Compound & Space group & Case & Theory & Remark & Result \\
\hline
AuCoSe2 & P63/mmc & on the lattice of AuCoS2 & HSE06 & doubtful & calculated E_g^dir 1.908 eV \\
tetragonal ordered CdS0.25Te0.75 & I-42m & - & HSE06 & - & B_0 44 GPa \\
tetragonal Ca1 Hg2 Mg2 & I4/mmm & at the lattice parameters of CaMg2Au2 & HSE06 & - & average DOS within approximately ±0.2 eV of the Fermi level 0.448 states/eV per atom \\
tetragonal Ba1 La2 Zn3 & P4/mmm & - & PBEsol & - & average volume per atom 27.0 Å3/atom \\
hexagonal Ca1 S2 Y1 & P63/mmc & - & PBEsol & - & average volume per atom 21.3 Å3/atom \\
orthorhombic B2 Co1 Fe3 & Fmm2 & - & PBEsol & - & average volume per atom 8.5 Å3/atom \\
Ti3AlN & P4/mbm & - & PET-OMat-S (machine-learned potential) & - & average volume per atom 14.1 Å3/atom \\
PdCuMg2 & P4/mmm & - & rMS-RPBEl & - & average volume per atom 15.9 Å3/atom \\
rhombohedral Al2 Ca3 Te6 & R3 & -1% biaxial strain parallel to (0001) & PBEsol & - & average volume per atom 36.0 Å3/atom \\
tetragonal Au1 O1 & P42/mmc & - & r²SCAN & - & average volume per atom 15.1 Å3/atom \\
Ru & - & +3% [11-20] uniaxial strain & HSE06 & without LO-TO splitting & maximum zone-center phonon frequency (no LO-TO splitting) 261 cm⁻¹ \\
rhombohedral Cr1 F6 Rb1 & R-3 & -1.2% biaxial strain parallel to (0001) & LDA+U & - & magnetic moment 0.12 μ_B/atom \\
Sr2Li2MgO2Se2 & I4/mmm & - & MACE-MPA-0+D3(BJ) (machine-learned potential) & - & wavenumber of the lowest-lying optical phonon at the Brillouin zone centre (negative if imaginary) 93.14 cm⁻¹ \\
monoclinic ordered AlSCl0.5Br0.5 & Cm & +1.2% biaxial strain parallel to (010) & rVV10 & without LO-TO splitting & maximum zone-center phonon frequency (no LO-TO splitting) 534 cm⁻¹ \\
orthorhombic Ba1 O6 V2 & Pbam & - & HSE06 & without LO-TO splitting & maximum zone-center phonon frequency (no LO-TO splitting) 1038 cm⁻¹ \\
rhombohedral ordered Ba2NCl0.5I0.5 & R-3m & - & r²SCAN & - & wavenumber of the lowest-lying optical phonon at the Brillouin zone centre (negative if imaginary) 29.71 cm⁻¹; orientation-averaged phonon thermal conductivity at 300 K 1.101 W m⁻¹ K⁻¹; lattice thermal conductivity κ_⊥ (normal to c) at 300 K 1.313 W m⁻¹ K⁻¹; lattice thermal conductivity κ_L along c at 300 K 0.677 W m⁻¹ K⁻¹; isotopically pure lattice thermal conductivity κ_pure at 300 K, averaged over x, y and z 1.102 W m⁻¹ K⁻¹ \\